{"formula": "beta-Y2Si2O7", "sg": "C2/m", "case": "Cr substituting for Si, 25% Cr", "xc": "PBEsol+SOC", "calculated gap between filled and empty levels [eV]": 1.255}